Simulation summary

TiTaN (#156)
functional: DFT-r2SCAN
logarithmic average phonon frequency ω_log in r2SCAN: 26.0 meV
r2SCAN product λ⟨ω²⟩ of EPC constant and mean square phonon frequency: 318 meV²

HgSb2 (#164)
functional: DFT-r2SCAN
logarithmic average phonon frequency ω_log in r2SCAN: 6.2 meV
λ_L (clean limit, r2SCAN): 52 nm
clean-limit coherence length (r2SCAN): 316 nm
relative spread of the superconducting gap Δ_k across the Fermi surface in r2SCAN: 30 %
r2SCAN product λ⟨ω²⟩ of EPC constant and mean square phonon frequency: 57 meV²

Ta4SiC2 (Cmcm)
functional: DFT-r2SCAN
logarithmic average phonon frequency ω_log in r2SCAN: 18.0 meV
λ_L (clean limit, r2SCAN): 79 nm
clean-limit coherence length (r2SCAN): 437 nm
r2SCAN product λ⟨ω²⟩ of EPC constant and mean square phonon frequency: 474 meV²

Nb2VC2 (#166)
functional: DFT-r2SCAN
logarithmic average phonon frequency ω_log in r2SCAN: 31.6 meV
λ_L (clean limit, r2SCAN): 48 nm
clean-limit coherence length (r2SCAN): 1218 nm
r2SCAN product λ⟨ω²⟩ of EPC constant and mean square phonon frequency: 715 meV²

Tb2SeS (#141)
functional: DFT-r2SCAN
logarithmic average phonon frequency ω_log in r2SCAN: 9.3 meV
λ_L (clean limit, r2SCAN): 45 nm
clean-limit coherence length (r2SCAN): 129 nm
relative spread of the superconducting gap Δ_k across the Fermi surface in r2SCAN: 53 %
r2SCAN product λ⟨ω²⟩ of EPC constant and mean square phonon frequency: 151 meV²

HfZr3N4 (#166)
functional: DFT-r2SCAN
logarithmic average phonon frequency ω_log in r2SCAN: 27.8 meV
λ_L (clean limit, r2SCAN): 33 nm
clean-limit coherence length (r2SCAN): 55 nm
relative spread of the superconducting gap Δ_k across the Fermi surface in r2SCAN: 45 %
r2SCAN product λ⟨ω²⟩ of EPC constant and mean square phonon frequency: 1183 meV²

CrB-type NbB (Cmcm)
functional: DFT-r2SCAN
logarithmic average phonon frequency ω_log in r2SCAN: 35.0 meV
r2SCAN product λ⟨ω²⟩ of EPC constant and mean square phonon frequency: 472 meV²

Cu5Zn2Ge (Pm)
functional: DFT-r2SCAN
logarithmic average phonon frequency ω_log in r2SCAN: 14.5 meV
product λ⟨ω²⟩ of EPC constant and mean square phonon frequency: 86.2 meV²